crystal, space group, system, method, remark, substitution energy [eV]
tetragonal YGeS, #139, "Bi-for-Ge substitution (Bi_Ge), substitution level 1/10", r²SCAN, doubtful, -0.20
elpasolite AlNaRb2F6, #225, "As-for-Al substitution (As_Al), substitution level 1/4", r²SCAN, -, 7.82
orthorhombic Pd3Se2, #63, "Cl-for-Se substitution (Cl_Se) (8-fold site), substitution level 1/12", rev-vdW-DF2, -, 0.18
tetragonal CoRu3Y2Si4, #115, "Ir-for-Co substitution (Ir_Co), substitution level 1/4", BEEF-vdW, -, -0.97
tetragonal V5Sb4, #87, "Mo-for-vanadium substitution (Mo_V) (12-fold site), substitution level 1/15", PET-MAD-S 1.6 (machine-learned potential), -, 0.14
rhombohedral Ga3In4Sb7, #146, "Se-for-Sb substitution (Se_Sb) (site 2 of 3), substitution level 1/14", optB88-vdW, doubtful: it includes the strain energy of another functional's geometry, -0.61
rhombohedral Ti3MgN, #166, "Zr-for-Ti substitution (Zr_Ti), substitution level 1/21", HSE, -, 0.16
orthorhombic IrTiSi, #62, "W-for-Ti substitution (W_Ti), substitution level 1/8", PET-OMat-S (machine-learned potential), -, 1.66